wurtzite gallium monophosphide (P63mc, No. 186), under uniaxial strain of +1% in the [11-20] direction, other dimensions fixed by GGA-PBEsol => strain-induced change in total energy 0.866 meV/atom, applied uniaxial stress (σ > 0 for tension) 1.571 GPa
KTaO3 (Pm-3m), +2% biaxial strain in the (001) plane by vdW-DF-cx => strain-induced change in total energy 14.37 meV/atom, average of the two in-plane principal stresses (tension taken as positive) 8.860 GPa